Calculated properties

Q: What does LAK on r2SCAN geometries give for a Ga atom (neighbours O at 1.81, 1.86, 1.88 and 1.89 Å; nearest metal Ga at 3.04 Å; 4.7 Å from the defect) at an O vacancy (charge +1; the missing O was bonded to 3 Ga; nearest metals Ga at 1.5 Å, Ga at 2.4 Å, Ga at 2.7 Å, Ga at 2.8 Å and Ga at 3.1 Å) in a-In-Ga-O (cation ratio In:Ga = 1:5) (remark: not checked against measurements; a learned potential made the glass; it may ionize in a larger cell; the isotropic part lacks core polarization; this form is never the stable one in HSE06)?
A: The Ga-69 isotropic HFCC is 191 MHz, the smallest-magnitude principal value of the ⁶⁹Ga hyperfine tensor is 187 MHz, the ⁶⁹Ga hyperfine principal value (intermediate in magnitude) is 188 MHz and the ⁶⁹Ga HFC tensor principal value of greatest magnitude is 199 MHz.

Task: estimate the r²SCAN result for a Ga atom (neighbours O at 1.84, 1.87, 1.87 and 1.89 Å; nearest metal Ga at 3.09 Å; 4.93 Å from the defect) at an O vacancy holding one H (charge 0; as H on metal; the missing O was bonded to 3 Ga; nearest metals Ga at 1.9 Å, Ga at 2.0 Å, Ga at 3.0 Å, Ga at 3.0 Å and Ga at 3.0 Å) in am-Ga$_{2}$O$_{3}$ (remark: not checked against measurements; a learned potential made the glass; this method's Ga and In couplings were 30 to 70% too small in two measured radicals; the isotropic part lacks core polarization; this form is never the stable one in HSE06).
Answer: Ga-69 isotropic HFCC 177 MHz, smallest-magnitude principal value of the ⁶⁹Ga hyperfine tensor 173 MHz, ⁶⁹Ga hyperfine principal value (intermediate in magnitude) 173 MHz and ⁶⁹Ga HFC tensor principal value of greatest magnitude 184 MHz

Q: What does HSE06 on r2SCAN geometries give for a Ga atom (neighbours O at 1.84, 1.86 and 1.86 Å; nearest metal Ga at 2.90 Å; 1.81 Å from the defect) with the most spin in its sphere at an O vacancy (charge +1; the missing O was bonded to 1 In and 2 Ga; nearest metals Ga at 1.5 Å, Ga at 1.8 Å, In at 2.2 Å, Ga at 3.4 Å and In at 3.4 Å) in amorphous 1:4:1 indium-gallium-zinc oxide (remark: not checked against measurements; a learned potential made the glass; this method's Ga and In couplings were 30 to 70% too small in two measured radicals; the isotropic part lacks core polarization; this form is never the stable one in HSE06)?
A: The Ga-69 isotropic HFCC is 923 MHz, the smallest-magnitude principal value of the ⁶⁹Ga hyperfine tensor is 863 MHz, the ⁶⁹Ga hyperfine principal value (intermediate in magnitude) is 869 MHz and the ⁶⁹Ga HFC tensor principal value of greatest magnitude is 1036 MHz.

Q: What does LAK on r2SCAN geometries give for a Ga atom (neighbours O at 1.86, 1.87, 1.94, 1.95 and 2.21 Å; nearest metal Ga at 2.73 Å; 2.01 Å from the defect) at an O vacancy holding one H (charge 0; as H on metal; the missing O was bonded to 2 Ga and 1 Zn; nearest metals Ga at 1.9 Å, Ga at 2.0 Å, Zn at 2.1 Å, Ga at 2.6 Å and Zn at 3.1 Å) in a-Ga-Zn-O (cation ratio Ga:Zn = 2:1) (remark: not checked against measurements; a learned potential made the glass; the isotropic part lacks core polarization; this form is never the stable one in HSE06)?
A: The Ga-69 isotropic HFCC is 92.0 MHz, the smallest-magnitude principal value of the ⁶⁹Ga hyperfine tensor is 88.0 MHz, the ⁶⁹Ga hyperfine principal value (intermediate in magnitude) is 89.0 MHz and the ⁶⁹Ga HFC tensor principal value of greatest magnitude is 99.0 MHz.

Q: What does HSE06 on r2SCAN geometries give for the metal with the most spin at an O vacancy holding one H (charge 0; with one electron trapped on metals) in a-Ga-Zn-O (cation ratio Ga:Zn = 1:1) (remark: not checked against measurements; a learned potential made the glass; this method's Ga and In couplings were 30 to 70% too small in two measured radicals; the isotropic part lacks core polarization; such forms are almost never the stable ones; some sites may ionize in a larger cell)?
A: The isotropic ⁶⁹Ga hyperfine coupling (mean over 16 sites where that is Ga) is 2125 MHz, the isotropic ⁶⁹Ga hyperfine coupling (lowest of 16 sites where that is Ga) is 693 MHz, the isotropic ⁶⁹Ga hyperfine coupling (highest of 16 sites where that is Ga) is 3819 MHz and the scatter (1σ) of the isotropic ⁶⁹Ga hyperfine coupling (over 16 sites where that is Ga) is 913 MHz.

Q: What does HSE06 on r2SCAN geometries give for a Ga atom (neighbours O at 1.82, 1.86 and 1.86 Å; H at 1.58 Å; nearest metal Zn at 3.13 Å; 1.58 Å from the defect) at an O vacancy holding one H (charge 0; as H on metal; the missing O was bonded to 1 In and 2 Ga; nearest metals Ga at 1.7 Å, In at 2.3 Å, Ga at 2.5 Å, Ga at 3.5 Å and Zn at 3.6 Å) in a-InGaZnO$_{4}$ (low density, 5.53 g/cc) (remark: not checked against measurements; a learned potential made the glass; it may ionize in a larger cell; this method's Ga and In couplings were 30 to 70% too small in two measured radicals; the isotropic part lacks core polarization; this form is never the stable one in HSE06)?
A: The Ga-69 isotropic HFCC is 112 MHz, the smallest-magnitude principal value of the ⁶⁹Ga hyperfine tensor is 105 MHz, the ⁶⁹Ga hyperfine principal value (intermediate in magnitude) is 106 MHz and the ⁶⁹Ga HFC tensor principal value of greatest magnitude is 126 MHz.

Task: estimate the r²SCAN result for a Ga atom (neighbours O at 1.88, 1.89, 1.90 and 2.10 Å; nearest metal Ga at 2.74 Å; 1.93 Å from the defect) with the most spin in its sphere at an O vacancy (charge +1; the missing O was bonded to 3 Ga and 1 Zn; nearest metals Ga at 1.6 Å, Ga at 1.9 Å, Zn at 2.6 Å, Ga at 2.8 Å and Ga at 3.6 Å) in amorphous Ga-Zn oxide (Ga:Zn = 5:1) (remark: not checked against measurements; a learned potential made the glass; this method's Ga and In couplings were 30 to 70% too small in two measured radicals; the isotropic part lacks core polarization; this form is never the stable one in HSE06).
Answer: Ga-69 isotropic HFCC 995 MHz, smallest-magnitude principal value of the ⁶⁹Ga hyperfine tensor 940 MHz, ⁶⁹Ga hyperfine principal value (intermediate in magnitude) 943 MHz and ⁶⁹Ga HFC tensor principal value of greatest magnitude 1101 MHz

Q: What does r²SCAN give for a Ga atom (neighbours O at 1.82, 1.84, 1.86 and 1.89 Å; nearest metal Ga at 3.07 Å; 4.44 Å from the defect) at an O vacancy (charge +1; the missing O was bonded to 1 In and 2 Ga; nearest metals Ga at 1.7 Å, In at 1.8 Å, Ga at 2.8 Å, Zn at 3.3 Å and Ga at 3.4 Å) in amorphous 1:2:1 indium-gallium-zinc oxide (remark: not checked against measurements; a learned potential made the glass; this method's Ga and In couplings were 30 to 70% too small in two measured radicals; the isotropic part lacks core polarization; this form is never the stable one in HSE06)?
A: The Ga-69 isotropic HFCC is 40.0 MHz, the smallest-magnitude principal value of the ⁶⁹Ga hyperfine tensor is 38.2 MHz, the ⁶⁹Ga hyperfine principal value (intermediate in magnitude) is 38.7 MHz and the ⁶⁹Ga HFC tensor principal value of greatest magnitude is 43.1 MHz.

Task: estimate the HSE06 on r2SCAN geometries result for a Ga atom (neighbours O at 1.87, 1.87, 1.92, 2.02 and 2.21 Å; nearest metal Zn at 2.91 Å; 2.2 Å from the defect) at interstitial H (charge 0; as H on metal; nearest metals Zn at 1.9 Å, In at 2.2 Å, Ga at 2.2 Å, Ga at 3.1 Å and Ga at 3.3 Å) in amorphous In-Ga-Zn oxide (In:Ga:Zn = 1:3:2) (remark: a learned potential made the glass; the structure isn't a minimum in HSE06; this method's Ga and In couplings were 30 to 70% too small in two measured radicals; the isotropic part lacks core polarization; this form is never the stable one in HSE06).
Answer: Ga-69 isotropic HFCC -121 MHz, smallest-magnitude principal value of the ⁶⁹Ga hyperfine tensor -119 MHz, ⁶⁹Ga hyperfine principal value (intermediate in magnitude) -121 MHz and ⁶⁹Ga HFC tensor principal value of greatest magnitude -124 MHz

Q: What does r²SCAN give for a Ga atom (neighbours O at 1.81, 1.85 and 1.91 Å; nearest metal Zn at 2.76 Å; 1.59 Å from the defect) with the most spin in its sphere at an O vacancy (charge +1; the missing O was bonded to 2 Ga and 1 Zn; nearest metals Ga at 1.6 Å, Zn at 1.8 Å, Ga at 2.1 Å, Zn at 3.4 Å and Zn at 3.4 Å) in amorphous Ga-Zn oxide (Ga:Zn = 1:5) (remark: not checked against measurements; a learned potential made the glass; this method's Ga and In couplings were 30 to 70% too small in two measured radicals; the isotropic part lacks core polarization; this form is never the stable one in HSE06)?
A: The Ga-69 isotropic HFCC is 1626 MHz, the smallest-magnitude principal value of the ⁶⁹Ga hyperfine tensor is 1555 MHz, the ⁶⁹Ga hyperfine principal value (intermediate in magnitude) is 1558 MHz and the ⁶⁹Ga HFC tensor principal value of greatest magnitude is 1766 MHz.